DFT results

MACE-MPA-0 (machine-learned potential) predicts that BaSrCaMg (space group Pmm2) (3 + 3 superlattice) has a bulk modulus B0 of 16 GPa.